Simulation summary

ScAl3O6 (Cm); DFT-PBEsol (remark: doubtful); mean electron mass 1.61 electron masses
trigonal ordered WSe0.25Te1.75 (P3m1), uniaxial strain ∥ [1-100]: -2%; revTPSS (remark: doubtful); mean electron mass 0.45 electron masses